Computed values

| Crystal | Space group | System | Method | Remark | Step dipole moment per period (positive if it lowers the work function) [D] |
|---|---|---|---|---|---|
| NiAl | #221 | step running parallel to [010] on Al-terminated (100) terraces, unreconstructed, one layer high, from the vicinal (501) surface with terraces 14.3 Å wide, lowest-energy edge termination in PBEsol at midway chemical potentials, whose least coordinated atom is Al with 8 neighbours, with 0.5 fewer Al atoms per period than the crystal and its terraces would have | RPBE on rescaled PBEsol geometries | such dipoles came out smaller than the few measured ones | -0.148 |
| WSi<sub>2</sub> | - | [1-11] step on the (110) surface, C11b structure, unreconstructed, one layer high, from the vicinal (2 1 -1) surface with terraces 5.9 Å wide, third lowest-energy edge termination in PBEsol at midway chemical potentials, whose least coordinated atom is W with 5 neighbours, with 1 fewer Si atom per period than the crystal and its terraces would have | LDA on rescaled PBEsol geometries | such dipoles came out smaller than the few measured ones | 0.367 |
| Mo | #229 | [010] step on the (100) surface, unreconstructed, one layer high, from the vicinal (901) surface with terraces 14.1 Å wide | r2SCAN+rVV10 on rescaled PBEsol geometries | rough, as it depends on the slab's thickness; such dipoles came out smaller than the few measured ones | 0.002 |
| Ir | #225 | type A step (close-packed edge, {100}-type riser) between (111) terraces, unreconstructed, one layer high, from the vicinal (223) surface with terraces 11.0 Å wide | GGA-PBEsol | such dipoles came out smaller than the few measured ones | 0.143 |
| Cu | Fm-3m | A step (close-packed, with a square microfacet) on the (111) surface, unreconstructed, one layer high, from the vicinal (335) surface with terraces 8.0 Å wide | GGA-PBEsol | such dipoles came out smaller than the few measured ones | 0.126 |
| MoSi<sub>2</sub> | - | [001] step on the (110) surface, C11b structure, unreconstructed, one layer high, from the vicinal (320) surface with terraces 11.3 Å wide | GGA-PBEsol | such dipoles came out smaller than the few measured ones | -0.514 |
| TiN | #225 | square-microfaceted, densely packed step (type A) on the (111) surface, terminated by N atoms,, unreconstructed, one layer high, from the vicinal (112) surface with terraces 6.9 Å wide, lowest-energy edge termination in PBEsol at midway chemical potentials, whose least coordinated atom is N with 3 neighbours, with 0.33 fewer N atoms per period than the crystal and its terraces would have | r2SCAN+rVV10 on rescaled PBEsol geometries | such dipoles came out smaller than the few measured ones | 1.071 |
| Ru | #194 | step along the [-12-10] direction, of the type produced by an offcut toward (0001), on the (10-11)-oriented surface, unreconstructed, terrace ending in a close pair of planes, one layer high, from the vicinal (20-23) surface with terraces 10.8 Å wide, lowest-energy edge termination in PBEsol, whose least coordinated atom is Ru with 7 neighbours | LDA on rescaled PBEsol geometries | such dipoles came out smaller than the few measured ones | 0.171 |
| RuAl | #221 | step running parallel to [011] on Al-terminated (100) terraces, unreconstructed, one layer high, from the vicinal (5 -1 1) surface with terraces 10.5 Å wide, lowest-energy edge termination in PBEsol at midway chemical potentials, whose least coordinated atom is Al with 6 neighbours, stoichiometric | GGA-PBEsol | such dipoles came out smaller than the few measured ones | -0.710 |
| Rh | #225 | [011] step on the (100) surface, unreconstructed, one layer high, from the vicinal (3 -1 1) surface with terraces 4.0 Å wide | LDA on rescaled PBEsol geometries | such dipoles came out smaller than the few measured ones | 0.094 |
| NiSi<sub>2</sub> | - | open [11-2] step on the (111) surface, fluorite structure, unreconstructed, terrace ending in a whole Si-Ni-Si layer, one layer high, from the vicinal (021) surface with terraces 3.8 Å wide, third lowest-energy edge termination in PBEsol at midway chemical potentials, whose least coordinated atom is Si with 4 neighbours, stoichiometric | GGA-PBEsol | such dipoles came out smaller than the few measured ones | -0.268 |
| Co | #194 | open [1-100] step on the (0001) surface, unreconstructed, one layer high, from the vicinal (1 1 -2 10) surface with terraces 6.1 Å wide, mean of two alternating steps | LDA on rescaled PBEsol geometries | such dipoles came out smaller than the few measured ones | 0.356 |
| CoSi<sub>2</sub> | - | open [11-2] step on the (111) surface, fluorite structure, unreconstructed, terrace ending in a whole Si-Co-Si layer, one layer high, from the vicinal (375) surface with terraces 9.4 Å wide, third lowest-energy edge termination in PBEsol at midway chemical potentials, whose least coordinated atom is Co with 4 neighbours, with 1 fewer Si atom per period than the crystal and its terraces would have | GGA-PBEsol | such dipoles came out smaller than the few measured ones | 0.740 |
| W | Im-3m | step along [001] on the (110) surface, unreconstructed, one layer high, from the vicinal (310) surface with terraces 4.5 Å wide | r2SCAN+rVV10 on rescaled PBEsol geometries | such dipoles came out smaller than the few measured ones | 0.326 |
| Al | #225 | type A step (close-packed edge, {100}-type riser) between (111) terraces, unreconstructed, one layer high, from the vicinal (335) surface with terraces 9.0 Å wide | GGA-PBEsol | such dipoles came out smaller than the few measured ones | -0.061 |